Simulation summary

Crystal & System & Method & Remark & Core-level Zr 3d5/2 binding energy (from the vacuum level of the adsorbate-free surface, calibrated to one measured line) [eV] \\
\hline
fluorinated (001)-oriented m-ZrO2 slab with 7.5 bridge-bonded F atoms per nm² & surface Zr atom (bonded to 4 O and 2 F, and to Cl of the adsorbate; 0.9 Å below the adsorbate-free surface's top heavy atom) beside reacted SiMe3Cl (split into C3H9Si (on O) and Cl (on Zr)), coverage 0.93 per nm² & r2SCAN ΔSCF on r2SCAN+rVV10 geometries & its lab check passed, but had no case like this; its calibration, in a metal, may not carry over; other products may be lower; less sure for a transition metal in a compound & 188.21 \\